Calculated properties

ordered Ta0.5Nb0.5P in C2, C2 site ordering
functional: LDA
remark: doubtful: it includes the strain energy of another functional's geometry
configurational energy relative to the ordered Pc structure containing 38% unlike pairs: -0.167 meV atom⁻¹